Simulation summary

clean GaN(10-10), reaction NH3(g) → NH2* + H* (dissociative adsorption; NH2 goes to the Ga atom and H to the N atom) at two bonded surface atoms (bare Ga and bare N), 1.32 nm² cell
functional: HSE06-D3(BJ)//r2SCAN+rVV10
remark: r2SCAN+rVV10 missed its lab check on barriers; a state may be no true minimum
energy barrier of the reverse step: 1.20 eV

V_O near the a-Al2O3/β-Ga2O3(-201) interface, 6.0 Å into the β-Ga2O3 from interface 1, total charge 0, reaction: the O vacancy + H2 → 2 H on its cations
functional: DFT-HSE06
remark: one path at one site in one model; the H2 is bound to the site; not checked against measurements
E_TS − E_FS: 1.84 eV